[r²SCAN] MoMn3B4 in Pmm2: magnetic moment per atom = 0.87 μB/atom
[HSE06] ZnHf2O5 in No. 63: magnetic moment per atom = 0.00 μB/atom
[r²SCAN] Co3Al2B2 in No. 10: magnetic moment per atom = 0.29 μB/atom
[r²SCAN] LaHg2Bi in P4/mmm: magnetic moment per atom = 0.00 μB/atom
[HSE06] In3TaO7 in No. 2: magnetic moment per atom = 0.00 μB/atom
[r2SCAN+rVV10] KNaPtTe2 in No. 36: magnetic moment per atom = 0.00 μB/atom
[r²SCAN] RaHo2PdO5 in No. 127 (remark: 4f moments left out): magnetic moment per atom = 0.00 μB/atom
[r2SCAN+rVV10] AsS2 in P21: magnetic moment per atom = 0.00 μB/atom
[r2SCAN+rVV10] Cd4B6O13 in No. 217: magnetic moment per atom = 0.00 μB/atom
[r²SCAN] Ce5N4F in No. 12: magnetic moment per atom = 0.00 μB/atom
[r2SCANh] BaCuSiTe3 in No. 7: magnetic moment per atom = 0.00 μB/atom
[r2SCAN+rVV10] Sc4Se3S in No. 65: magnetic moment per atom = 0.00 μB/atom
[r²SCAN] Lu2SiO5 in P21/c: magnetic moment per atom = 0.00 μB/atom
[r²SCAN] Sr3Ag2 in No. 148: magnetic moment per atom = 0.00 μB/atom
[r²SCAN] Ca2Pt3O8 in No. 166: magnetic moment per atom = 0.00 μB/atom
[r2SCAN+rVV10] indium(II) sulfide (InS) in No. 194: magnetic moment per atom = 0.00 μB/atom